Crystal & Space group & Case & Functional & Remark & ΔEb for hole capture, q = 0 (classical, from potential energy curves along the configuration coordinate) [eV] & Hole capture barrier from Marcus theory (initial charge state 0) [eV] \\
\hline
β-Ga2O3 & C2/m, monoclinic & substitutional Mn impurity at the Ga site, 6-fold O-coordinated Ga site, mean distance 2.00 Å, total magnetic moment 3 μB for q = +1 and 4 μB for q = 0 & HISS & the host also self-traps holes; such barriers missed their lab check, and real ones can be far lower & 0.21 & 0.14 \\